First-principles data

low-density a-InGaZnO₄ model with ρ = 5.53 g·cm⁻³, Zn atom (bonded to 4 O; 2.81 Å from the defect) at interstitial H (charge +1; as a hydroxyl; nearest metals Zn at 2.3 Å, Ga at 2.4 Å, Zn at 2.8 Å, Zn at 2.9 Å and Zn at 3.1 Å) / HSE06 on r²SCAN geometries (remark: such values missed their lab check; a learned potential made the glass) / C_Q(⁶⁷Zn): 14.2 MHz